Computed values

Crystal  Symmetry  Theory  Remark  ΔE$_{mix}$ vs. Pmn21 WTe$_{2}$ and Pmn21 WS$_{2}$ [meV/atom]
monoclinic W$_{4}$Te$_{3}$S$_{5}$  Pm  vdW-DF2  doubtful: it includes the strain energy of another functional's geometry  -11.55